Crystal & Space group & Case & Functional & Remark & Result \\
\hline
triclinic copper niobate (CuNb2O6) & P-1 & (100) surface plane, slab thickness = 14.6 Å & HSE & not the ground state & γ_surf 0.7 J m-2 \\
tetragonal potassium ferrite (KFeO2) & I-42d & rubidium on the potassium site, site fraction 1/8 & HSE & - & calculated widest band gap in the vicinity of the Fermi level 4.602 eV; calculated energy gap between occupied and unoccupied states 4.602 eV; total magnetization of the cell 0.000 μB; largest atomic spin magnetic moment 3.868 μB \\
tetragonal InGaAl2P4 & I-4 & neutral phosphorus monovacancy, 32-atom host supercell & LDA & doubtful & total magnetization of the cell 0.328 μB; largest atomic spin magnetic moment 0.094 μB \\
rhombohedral MgGa2Te4 & R-3m & sheet, 1L nanosheet & HSE06+D3 & - & calculated bandgap energy 0.9 eV \\
rhombohedral CdZn6Te7 & R3m & neutral zinc monovacancy (site 1 of 6), 42-atom host supercell & HSE & doubtful: the run may have ended in a false, metastable or unconverged electronic or spin state & calculated widest band gap in the vicinity of the Fermi level 1.584 eV; calculated energy gap between occupied and unoccupied states 0.000 eV \\
monoclinic CrRu5(010) surface & Cm & slab thickness = 6.7 Å & GGA-PBEsol & doubtful & electron work function 4.5 eV \\
tetragonal Cu2ZnI4 & I-42m & neutral iodine-on-copper antisite, 35-atom supercell, elemental reference states & HSE & doubtful: it includes the strain energy of another functional's geometry & defect formation energy 1.9 eV \\
monoclinic La3NTeSe(110) surface & P21/m & slab thickness = 11.4 Å & HSE03 & - & near-Fermi-level density of states (DOS, window half-width ≈ 0.2 eV) 0.483 states/eV per atom \\